transition-state theory on r2SCAN+rVV10 with PBEsol's prefactor predicts that a single Ru adatom at a B step (with a triangular microfacet) of Pt(111) (remark: this method missed its lab check on barriers; the slab's magnetism may be an artefact) has a hop-over (roll-over) step-descent rate per path at 25 °C of 20 s⁻¹, a hop-over (roll-over) step-descent rate per path at 100 °C of 3500 s⁻¹, a hop-over (roll-over) step-descent rate per path at 250 °C of 1.3e+06 s⁻¹ and a hop-over (roll-over) step-descent rate per path at 400 °C of 3.5e+07 s⁻¹.
transition-state theory on RPBE with r2SCAN+rVV10's prefactor predicts that Ir/Ir(111), single adatom at an A-type step with alternating Ir and In edge atoms (remark: the same calculation in r2SCAN+rVV10 missed its lab check on barriers; the adatom is metastable, as it's lower once it enters or rearranges the surface; the added element's arrangement is assumed) has a hop-over (roll-over) step-descent rate per path at 25 °C of 0.00038 s⁻¹, a hop-over (roll-over) step-descent rate per path at 100 °C of 0.54 s⁻¹, a hop-over (roll-over) step-descent rate per path at 250 °C of 2100 s⁻¹ and a hop-over (roll-over) step-descent rate per path at 400 °C of 210000 s⁻¹.
transition-state theory on RPBE with r2SCAN+rVV10's prefactor gives a single Ta atom adsorbed at a close-packed step of Mo(110) (remark: the same calculation in r2SCAN+rVV10 missed its lab check on barriers) a hop-over (roll-over) step-descent rate per path at 25 °C of 2.1e-15 s⁻¹, a hop-over (roll-over) step-descent rate per path at 100 °C of 5.5e-10 s⁻¹, a hop-over (roll-over) step-descent rate per path at 250 °C of 0.00082 s⁻¹ and a hop-over (roll-over) step-descent rate per path at 400 °C of 2.2 s⁻¹.
transition-state theory on r2SCAN+rVV10 with PBEsol's prefactor gives a single Rh adatom at a B-type step on Rh(111) with Mg in every other edge site (remark: this method missed its lab check on barriers; the adatom is metastable, as it's lower once it enters or rearranges the surface; the slab's magnetism may be an artefact; the added element's arrangement is assumed) a hop-over (roll-over) step-descent rate per path at 25 °C of 3.2e-08 s⁻¹, a hop-over (roll-over) step-descent rate per path at 100 °C of 0.00033 s⁻¹, a hop-over (roll-over) step-descent rate per path at 250 °C of 12 s⁻¹ and a hop-over (roll-over) step-descent rate per path at 400 °C of 4100 s⁻¹.
transition-state theory on r2SCAN+rVV10 with PBEsol's prefactor predicts that Cu/Cu(111), single adatom at an A-type step with alternating Cu and Co edge atoms (remark: this method missed its lab check on barriers; the added element's arrangement is assumed) has a hop-over (roll-over) step-descent rate per path at 25 °C of 30 s⁻¹, a hop-over (roll-over) step-descent rate per path at 100 °C of 4500 s⁻¹, a hop-over (roll-over) step-descent rate per path at 250 °C of 1.4e+06 s⁻¹ and a hop-over (roll-over) step-descent rate per path at 400 °C of 3.3e+07 s⁻¹.
transition-state theory on r2SCAN+rVV10 with PBEsol's prefactor gives a single Cu atom adsorbed at a close-packed step of Ta(110) (remark: this method missed its lab check on barriers; the program warned about an electronic state; the slab's magnetism may be an artefact) a hop-over (roll-over) step-descent rate per path at 25 °C of 2.4 s⁻¹, a hop-over (roll-over) step-descent rate per path at 100 °C of 570 s⁻¹, a hop-over (roll-over) step-descent rate per path at 250 °C of 290000 s⁻¹ and a hop-over (roll-over) step-descent rate per path at 400 °C of 9.4e+06 s⁻¹.
transition-state theory on PBEsol with r2SCAN+rVV10's prefactor predicts that a single Cu atom adsorbed at a close-packed step of Ag(100) (remark: the same calculation in r2SCAN+rVV10 missed its lab check on barriers) has a hop-over (roll-over) step-descent rate per path at 25 °C of 0.0055 s⁻¹, a hop-over (roll-over) step-descent rate per path at 100 °C of 5.2 s⁻¹, a hop-over (roll-over) step-descent rate per path at 250 °C of 13000 s⁻¹ and a hop-over (roll-over) step-descent rate per path at 400 °C of 1e+06 s⁻¹.
transition-state theory on RPBE with PBEsol's prefactor gives one Cu adatom at the triangular-microfaceted B step of the Ru(0001) surface (remark: the same calculation in r2SCAN+rVV10 missed its lab check on barriers) a hop-over (roll-over) step-descent rate per path at 25 °C of 20000 s⁻¹, a hop-over (roll-over) step-descent rate per path at 100 °C of 790000 s⁻¹, a hop-over (roll-over) step-descent rate per path at 250 °C of 5.3e+07 s⁻¹ and a hop-over (roll-over) step-descent rate per path at 400 °C of 5.5e+08 s⁻¹.